Q: What does r2SCAN meta-GGA give for Sc4AsTeSe2 in P2/m?
A: The distance between the nearest scandium and selenium atoms is 2.67 angstrom, the distance between the nearest scandium and arsenic atoms is 2.70 angstrom and the distance between the nearest scandium and tellurium atoms is 2.91 angstrom.

Task: estimate the r2SCAN+U result for LiMn4O8 in P2_12_12_1.
Answer: modulus of elasticity in shear 67.4 GPa, Young modulus 170 GPa, Poisson's ratio 0.26, D_calc 4.31 g/cc, modulus of hydrostatic compression 120 GPa and universal anisotropy index A^U 0.44

Task: estimate the r2SCAN+U result for coffinite (USiO4).
Answer: U 6d electron count per atom (filled states) 1.4, occupied U 6d band center relative to the valence band maximum -5.17 eV, U 5f electron count per atom (filled states) 2.6, occupied U 5f band center relative to the valence band maximum -1.02 eV, Si 3p electron count per atom (filled states) 0.8 and occupied Si 3p band center relative to the valence band maximum -5.94 eV

Task: estimate the r2SCAN+rVV10 result for CaSn4Te5 in Immm.
Answer: average QTAIM atomic volume of Ca 15.0 Å^3, average QTAIM atomic volume of Sn 25.8 Å^3 and average QTAIM atomic volume of Te 40.3 Å^3

Q: What does r2SCAN+U give for columbite-type NiNb2O6?
A: The Nb NQCC (absolute value) is 60.9 MHz and the highest nuclear quadrupole resonance frequency of niobium is 10.1 MHz.

Task: estimate the r2SCAN+rVV10 result for Eu2SiSe4 in P21/m.
Answer: valence-band separation Ev1 − Ev2 within the VBM spin channel 0.00 eV and magnitude of the VBM offset between spin channels 1.89 eV

Task: estimate the r2SCAN meta-GGA result for WFe4Ru in F-43m.
Answer: modulus of elasticity in shear 93.7 GPa, Young modulus 245 GPa, Poisson's ratio 0.31, D_calc 11.2 g/cc, modulus of hydrostatic compression 211 GPa and universal anisotropy index A^U 0.28

Q: What does r2SCAN+U give for Mn2FeCr3O8 in R-3m?
A: The distance between the nearest chromium and oxygen atoms is 2.00 angstrom, the distance between the nearest manganese and oxygen atoms is 2.02 angstrom and the distance between the nearest iron and oxygen atoms is 2.03 angstrom.

Q: What does r2SCAN meta-GGA give for CaCu3Al5 in Cmcm?
A: The L* is 82, the redness (a*) is 1, the CIELAB b* is -3 and the CIE 1976 a,b chroma is 3.

Q: What does r2SCAN meta-GGA give for ScSi3 in Cmcm?
A: The mean atomic volume is 16.7 Å³/atom.

Q: What does r2SCAN+rVV10 give for Sc4BiSbTe2 in P2/m?
A: The elastic stiffness constant C46 is 20.2 GPa.

Task: estimate the HSE06 hybrid DFT result for BaLaAuSe2S in Cmcm.
Answer: calculated band-gap energy 2.11 eV

Q: What does r2SCAN meta-GGA give for Gd2CoSi2 in C2/m?
A: The elastic stiffness constant C11 is 150 GPa, the elastic stiffness constant C12 is 71.7 GPa, the elastic stiffness constant C13 is 46.9 GPa, the elastic stiffness constant C22 is 177 GPa, the elastic stiffness constant C23 is 33.5 GPa and the elastic stiffness constant C33 is 160 GPa.

Task: estimate the r2SCAN meta-GGA result for Sr2AgZn in P4/mmm.
Answer: ε′(633 nm) -4.9 and optical dielectric constant (imaginary part, 633 nm) 5.9

Q: What does r2SCAN meta-GGA give for half-Heusler YNiBi?
A: The modulus of elasticity in shear is 54.6 GPa, the Young modulus is 136 GPa, the Poisson's ratio is 0.24, the D_calc is 8.83 g/cc, the modulus of hydrostatic compression is 87.7 GPa and the universal anisotropy index A^U is 0.22.

Task: estimate the HSE06 hybrid DFT result for KBaYBr6 in P-31c.
Answer: calculated band-gap energy 5.49 eV